Simulation summary

formula	case	method	remark	log₁₀ of the equilibrium fractional surface coverage of the undissociated molecule at 250 °C, reactions excluded
methylated amorphous SiO2 (a model of SiOCH), with 2.8 Si-CH3 and 1.4 OH per nm²	RuO4 adsorbed on a full inhibitor layer of HCOOH (bound by HCOOH + OH* → CHO2* + H2O; 1.4 per nm²), less one molecule per cell,, 1.45 nm² cell, gas at 10 Pa	transition-state theory on r²SCAN+rVV10	not checked against measurements; one patch of a glass that a learned potential made; the slab may have a lower form; with estimated vibrations	-6.7
amorphous Si3N4 surface with 4.3 NH2 nm⁻² and 4.3 NH nm⁻²	bis(ethylcyclopentadienyl)ruthenium adsorbed on a full inhibitor layer of trichloro(propyl)silane (bound by Si(nPr)Cl3 + H* → SiC3H7Cl2* + HCl; 2.6 per nm²), less one molecule per cell,, 1.16 nm² surface unit cell, gas-phase pressure of 10 Pa	transition-state theory on r²SCAN+rVV10	not checked against measurements; one patch of a glass that a learned potential made; the slab has a lower form; with estimated vibrations	-8.0
clean W(110)	tetrakis(dimethylamido)molybdenum adsorbed on a full inhibitor layer of bis(dimethylamino)dimethylsilane (bound by SiMe2(NMe2)2 → SiC4H12N* + C2H6N*; 1.3 per nm²), less one molecule per cell,, 1.48 nm² surface unit cell, gas-phase pressure of 10 Pa	transition-state theory on rev-vdW-DF2//r²SCAN+rVV10	not checked against measurements; the inhibitors move aside, over an unknown barrier; with estimated vibrations	0.0